crystal  case  theory  remark  result
amorphous SiO2 with 4.1 OH per 100 Å² of surface  reaction O-H* + Mn(iPr-amd)2 → O-Mn(iPr-amd)* + HiPr-amd (Mn(iPr-amd)2 = bis(N,N'-diisopropylacetamidinato)manganese) at a full inhibitor layer of (dimethylamino)trimethylsilane (bound by SiMe3(NMe2) + H* → SiC3H9* + C2H7N; 2.8 per nm²), less one molecule per cell,, 1.45 nm² periodic slab model  r2SCAN+rVV10  one patch of a glass that a learned potential made; the slab has a lower form  reacting H-N distance at the transition state 1.49 Å; reacting Mn-O distance at the transition state 2.34 Å; reacting O-H distance at the transition state 1.10 Å; TS Mn···N distance, shorter reacting contact 2.09 Å; TS Mn···N distance, longer reacting contact 2.44 Å
bare ruthenium(10-10)  reaction [C6H5N]H* + Hf(NMe2)4 → [C6H5N]Hf(NMe2)3* + HNMe2 (Hf(NMe2)4 = tetrakis(dimethylamido)hafnium) at a full inhibitor layer of aniline (bound by aniline → C6H6N* + ½ H2; 3.3 per nm²), 0.92 nm² periodic slab model  r2SCAN+rVV10  r2SCAN+rVV10's magnetism here may be an artefact  TS H···N distance, shorter reacting contact 1.30 Å; TS H···N distance, longer reacting contact 1.33 Å; TS Hf···N distance, shorter reacting contact 2.24 Å; TS Hf···N distance, longer reacting contact 2.36 Å